DFT results

Q: What does r2SCAN + T-matrix and Boltzmann transport give for Se on C's site in 3C-SiC (space group F-43m) (charge +2, no free-carrier scattering, 1e20 defects/cm³, 300 K, relaxation-time approximation) (remark: this method missed its lab check on dopants that give free carriers; the defect's scattering is probably a little low; may not be converged in the phonon mesh)?
A: The phonon frequency at 50% cumulative lattice thermal conductivity is 2.0 THz and the phonon mean-free-path threshold below which 50% of heat conduction occurs is 2600 nm.